Calculated properties

PBEsol run on Si₂GeC (P-4m2) (remark: doubtful: the cell and its end members may not have kept one structure) finished: SiC–SiGe mixing energy (F-43m endmembers as reference) = 411.3 meV atom⁻¹